With r²SCAN, we obtain for a neutral Se vacancy in a sheet of In2S2Se (35-atom simulation cell, with respect to the elemental phases) a formation energy of 1.91 eV.